Relaxed structures from a DFT study of S on O's site in SiO2 (P3221)

They can include metastable forms, forms that only their symmetry keeps from distorting, and reference structures, such as a clean host or a free molecule. Many lattices were held, and may come from another functional. Learned potentials proposed many of the starting structures, and made any amorphous part.

A supercell with the defect (47 O, 1 S and 24 Si atoms, charge +1, net moment 1 μB), relaxed in r2SCAN:
72
Lattice="0 -8.5203 -5.416 0 8.5203 -5.416 9.8384 0 -5.416" pbc="T T T"
O 7.781 0.722 -13.751
O 8.749 3.156 -13.26
O 6.167 -1.235 -13.192
Si 9.664 -4.258 -12.658
Si 9.703 4.304 -12.607
Si 7.034 -0.052 -12.535
O 8.73 -3.126 -12.01
O 8.742 5.414 -11.951
O 6.099 1.027 -11.801
O 3.219 -0.574 -11.452
O 8.136 -0.626 -11.506
O 5.73 3.609 -11.488
Si 3.771 -1.964 -10.828
Si 8.667 -2.002 -10.845
Si 6.216 2.257 -10.757
Si 8.67 6.534 -10.788
O 7.696 -5.928 -10.244
O 5.22 -1.725 -10.164
O 7.726 2.458 -10.227
O 2.891 2.576 -10.235
O 2.771 -2.51 -9.682
O 7.678 -2.505 -9.673
S 0.453 1.153 -9.567
O 7.677 6.065 -9.605
O 5.293 1.876 -9.488
Si 1.327 -2.288 -9.015
Si 6.225 -2.263 -9.014
Si 3.79 2.047 -8.968
Si 8.711 1.967 -9.039
Si 6.183 6.241 -9.016
Si 8.422 -6.472 -8.932
O 5.633 4.828 -8.469
O 0.788 -3.675 -8.398
O 5.705 -3.663 -8.398
O 3.219 0.643 -8.418
O 8.195 0.582 -8.393
O 3.834 -5.439 -7.854
O 8.765 3.08 -7.859
O 1.416 -1.19 -7.831
O 6.317 -1.168 -7.825
O 3.719 3.15 -7.797
Si 4.782 -4.284 -7.224
Si 2.337 -0.014 -7.22
Si 7.251 -0.004 -7.218
Si 4.722 4.294 -7.245
O 1.538 -7.244 -6.803
O 3.844 -3.141 -6.581
O 1.379 1.137 -6.604
O 6.324 1.168 -6.608
O 3.838 5.477 -6.611
O 3.294 -0.604 -6.072
O 0.799 3.638 -6.061
O 5.696 3.689 -6.107
O 0.782 -4.835 -6.04
O 8.186 -0.585 -6.02
Si 1.528 -6.171 -5.618
Si 6.224 2.312 -5.481
Si 3.782 -2.004 -5.432
Si 1.326 2.252 -5.423
O 0.294 -1.755 -4.802
O 5.238 -1.746 -4.793
O 2.791 2.475 -4.791
O 0.301 6.764 -4.739
O 2.759 -2.502 -4.282
O 0.337 1.742 -4.255
O 5.281 1.826 -4.271
Si 1.304 -2.245 -3.64
Si 3.812 1.991 -3.638
O 0.771 -3.613 -2.962
O 3.391 0.545 -3.046
O 1.401 -1.111 -2.487
Si 2.409 -0.009 -1.896

A supercell with the defect (47 O, 1 S and 24 Si atoms, charge +1, net moment 1 μB), relaxed in HSE06:
72
Lattice="0 -8.5203 -5.416 0 8.5203 -5.416 9.8384 0 -5.416" pbc="T T T"
O 7.793 0.735 -13.739
O 8.764 3.169 -13.273
O 6.181 -1.226 -13.204
Si 9.665 -4.258 -12.658
Si 9.716 4.304 -12.605
Si 7.045 -0.053 -12.536
O 8.733 -3.135 -12.001
O 8.757 5.406 -11.942
O 6.112 1.016 -11.793
O 3.226 -0.588 -11.462
O 8.143 -0.637 -11.516
O 5.731 3.593 -11.497
Si 3.764 -1.973 -10.826
Si 8.662 -2.008 -10.844
Si 6.212 2.25 -10.757
Si 8.666 6.529 -10.79
O 7.691 -5.933 -10.24
O 7.713 2.458 -10.215
O 2.875 2.585 -10.221
O 5.2 -1.728 -10.146
O 2.75 -2.511 -9.695
O 7.66 -2.504 -9.685
S 0.447 1.155 -9.571
O 7.663 6.062 -9.621
O 5.278 1.872 -9.501
Si 1.317 -2.281 -9.014
Si 6.219 -2.26 -9.012
Si 8.707 1.972 -9.038
Si 3.784 2.053 -8.968
Si 6.18 6.246 -9.019
Si 8.418 -6.462 -8.929
O 5.636 4.839 -8.46
O 0.784 -3.663 -8.39
O 5.71 -3.655 -8.386
O 8.197 0.592 -8.385
O 3.209 0.656 -8.415
O 3.842 -5.432 -7.862
O 8.769 3.087 -7.867
O 1.42 -1.182 -7.838
O 6.324 -1.162 -7.833
O 3.73 3.155 -7.801
Si 4.788 -4.287 -7.223
Si 2.339 -0.013 -7.221
Si 7.257 -0.006 -7.219
Si 4.731 4.293 -7.243
O 1.555 -7.25 -6.795
O 3.852 -3.152 -6.571
O 1.385 1.125 -6.591
O 6.331 1.159 -6.6
O 3.848 5.465 -6.597
O 3.302 -0.616 -6.09
O 0.806 3.625 -6.069
O 5.706 3.678 -6.119
O 0.779 -4.846 -6.048
O 8.19 -0.595 -6.03
Si 1.531 -6.172 -5.624
Si 6.225 2.306 -5.484
Si 3.779 -2.009 -5.434
Si 1.324 2.244 -5.421
O 0.277 -1.759 -4.787
O 5.223 -1.746 -4.782
O 2.78 2.47 -4.779
O 0.283 6.773 -4.723
O 2.745 -2.497 -4.296
O 0.324 1.744 -4.263
O 5.274 1.83 -4.282
Si 1.301 -2.237 -3.64
Si 3.812 1.994 -3.638
O 3.404 0.552 -3.039
O 0.783 -3.601 -2.949
O 1.412 -1.098 -2.499
Si 2.421 -0.009 -1.898

A supercell with the defect (47 O, 1 S and 24 Si atoms, charge +1, net moment 1 μB), relaxed in PBEsol:
72
Lattice="0 -8.5203 -5.416 0 8.5203 -5.416 9.8384 0 -5.416" pbc="T T T"
O 7.786 0.688 -13.782
O 6.152 -1.252 -13.174
O 8.741 3.133 -13.243
Si 9.654 -4.262 -12.653
Si 9.696 4.302 -12.612
Si 7.029 -0.052 -12.541
O 8.712 -3.112 -12.026
O 8.727 5.425 -11.969
O 6.084 1.049 -11.833
O 8.133 -0.602 -11.489
O 5.722 3.639 -11.47
O 3.212 -0.557 -11.431
Si 3.776 -1.961 -10.827
Si 8.671 -1.992 -10.845
Si 6.217 2.268 -10.764
Si 8.673 6.542 -10.79
O 7.724 -5.924 -10.26
O 5.239 -1.712 -10.179
O 7.741 2.472 -10.248
O 2.904 2.592 -10.243
O 2.791 -2.525 -9.664
O 7.699 -2.511 -9.653
O 7.695 6.057 -9.59
S 0.48 1.124 -9.544
O 5.31 1.862 -9.481
Si 1.331 -2.297 -9.012
Si 6.23 -2.268 -9.014
Si 3.795 2.041 -8.97
Si 8.71 1.963 -9.043
Si 6.187 6.235 -9.017
Si 8.448 -6.495 -8.943
O 5.632 4.807 -8.486
O 0.786 -3.697 -8.409
O 5.703 -3.682 -8.417
O 3.222 0.62 -8.438
O 8.186 0.564 -8.414
O 3.812 -5.443 -7.838
O 1.399 -1.201 -7.813
O 6.299 -1.181 -7.805
O 3.712 3.132 -7.777
O 8.744 3.069 -7.846
Si 4.771 -4.277 -7.226
Si 2.329 -0.01 -7.224
Si 7.243 -0.002 -7.219
Si 4.721 4.293 -7.243
O 1.512 -7.238 -6.808
O 3.826 -3.115 -6.604
O 1.361 1.157 -6.629
O 6.307 1.18 -6.62
O 3.822 5.487 -6.627
O 3.287 -0.574 -6.052
O 5.701 3.712 -6.087
O 0.766 -4.824 -6.014
O 8.188 -0.563 -6.009
O 0.802 3.665 -6.047
Si 1.513 -6.175 -5.596
Si 6.232 2.319 -5.475
Si 3.785 -1.99 -5.432
Si 1.329 2.263 -5.426
O 0.314 -1.739 -4.821
O 5.257 -1.733 -4.808
O 2.81 2.481 -4.809
O 0.321 6.778 -4.753
O 2.778 -2.507 -4.265
O 0.352 1.735 -4.245
O 5.301 1.822 -4.249
Si 1.306 -2.248 -3.642
Si 3.814 1.988 -3.633
O 3.383 0.531 -3.052
O 0.765 -3.634 -2.987
O 1.381 -1.123 -2.467
Si 2.395 -0.009 -1.888

A supercell with the defect (47 O, 1 S and 24 Si atoms, charge +1, net moment 1 μB), relaxed in RPBE:
72
Lattice="0 -8.5203 -5.416 0 8.5203 -5.416 9.8384 0 -5.416" pbc="T T T"
O 7.788 0.669 -13.809
O 6.149 -1.261 -13.162
O 8.711 3.124 -13.218
Si 9.648 -4.259 -12.653
Si 9.684 4.301 -12.613
Si 7.032 -0.049 -12.546
O 8.699 -3.102 -12.038
O 8.71 5.436 -11.986
O 6.084 1.066 -11.853
O 8.147 -0.578 -11.485
O 5.728 3.66 -11.46
O 3.203 -0.545 -11.418
Si 3.776 -1.959 -10.829
Si 8.679 -1.981 -10.847
Si 6.226 2.278 -10.768
Si 8.679 6.545 -10.791
O 7.727 -5.904 -10.265
O 7.756 2.484 -10.255
O 2.921 2.592 -10.254
O 5.251 -1.705 -10.195
O 2.809 -2.541 -9.651
O 7.715 -2.506 -9.644
O 7.715 6.044 -9.578
S 0.481 1.149 -9.541
O 5.326 1.848 -9.478
Si 1.337 -2.307 -9.013
Si 6.233 -2.268 -9.017
Si 3.805 2.029 -8.972
Si 8.714 1.958 -9.04
Si 6.198 6.226 -9.013
Si 8.437 -6.49 -8.943
O 5.639 4.791 -8.488
O 0.785 -3.716 -8.423
O 5.705 -3.694 -8.43
O 8.186 0.548 -8.423
O 3.237 0.598 -8.44
O 3.803 -5.448 -7.827
O 1.393 -1.214 -7.801
O 6.28 -1.182 -7.797
O 3.703 3.123 -7.775
O 8.732 3.06 -7.83
Si 4.769 -4.273 -7.227
Si 2.328 -0.015 -7.219
Si 7.234 -0.001 -7.218
Si 4.71 4.293 -7.243
O 1.487 -7.234 -6.811
O 3.815 -3.106 -6.614
O 1.352 1.16 -6.636
O 6.292 1.191 -6.63
O 3.8 5.494 -6.642
O 5.687 3.73 -6.068
O 0.775 -4.8 -6.006
O 3.287 -0.561 -6.032
O 8.184 -0.55 -5.997
O 0.798 3.68 -6.037
Si 1.519 -6.161 -5.601
Si 6.226 2.326 -5.473
Si 3.791 -1.988 -5.425
Si 1.331 2.268 -5.425
O 0.334 -1.732 -4.834
O 5.274 -1.73 -4.812
O 2.82 2.495 -4.817
O 0.34 6.773 -4.771
O 2.794 -2.52 -4.246
O 0.365 1.725 -4.234
O 5.306 1.806 -4.239
Si 1.309 -2.26 -3.641
Si 3.812 1.983 -3.631
O 3.368 0.519 -3.057
O 0.757 -3.659 -3.005
O 1.359 -1.139 -2.451
Si 2.378 -0.013 -1.884
